Simulation summary

Calculations on a cobalt-on-bismuth substitution (Co<sub>Bi</sub>) in BiSbTe<sub>3</sub> in P2/m, No. 10 (alloy with an ordered atomic arrangement) with r²SCAN+rVV10 with HSE06 band edges (remark: a charge may not be stable; a further charge may be stable; this method missed its lab check) yield a lower limit of the stable charge states of -2 e.